Calculations on Hg3STe2 [P3m1] (+0.75% uniaxial strain along [0001]) with PBE+D3 yield an elastic strain energy of 0.276 meV per atom and a uniaxial stress σ (positive in tension) of 0.369 GPa.
Calculations on Ti$_{2}$PdNiSi$_{4}$ [Pm] (applied [010]–[001] shear of +6.75%) with PET-OMat-S (machine-learned potential) yield an elastic strain energy of 22.17 meV per atom and a tangential stress of 6.955 GPa.
Calculations on an isolated sheet of BSb (+2% in-plane biaxial strain) with r²SCAN yield an elastic strain energy of 18.09 meV per atom and an average in-plane stress σ$_{2D}$ (+ tensile, − compressive) of 2.441 N/m.
Calculations on GaBNAs [P-6m2] (uniaxially strained by +2% along [11-20]) with PBE+D3(BJ) yield an elastic strain energy of 6.385 meV per atom and a uniaxial stress σ (positive in tension) of 6.425 GPa.
With GGA-PBE, we obtain for BaSrTa2O6 [P4/mmm] (+1.6% uniaxial strain along [100]) an elastic strain energy of 2.666 meV per atom and a uniaxial stress σ (positive in tension) of 4.003 GPa.
Calculations on Ga3NO3 [R-3m] (+2% uniaxial strain along [11-20], other dimensions held) with GGA-PBE yield an elastic strain energy of 3.990 meV per atom and a uniaxial stress σ (positive in tension) of 6.207 GPa.
Calculations on InAl$_{3}$O$_{6}$ [Cm] (+1.6% equibiaxial strain in (010)) with r²SCAN yield an elastic strain energy of 5.939 meV per atom and an average in-plane stress (tensile positive) of 5.861 GPa.
With rigid-ion Morse (force field), we obtain for BaSrZr$_{2}$O$_{6}$ [P4/mmm] (-0.75% equibiaxial strain in (001)) an elastic strain energy of 2.330 meV per atom and an average in-plane stress (tensile positive) of -3.458 GPa.